DFT results

- beta-TaNO (P21/c), (001) surface, 10.1 Å film: PET-OMat-S+D3(BJ) (machine-learned potential) specific surface energy 2.20 J m-2